First-principles data

compound & theory & remark & Ehrlich-Schwoebel barrier by a hop (descent saddle less terrace saddle) [eV] \\
\hline
single palladium adatom at the B-type step edge, with its triangular microfacet, on platinum (111) & RPBE & the same calculation in r2SCAN+rVV10 missed its lab check on barriers & 0.211 \\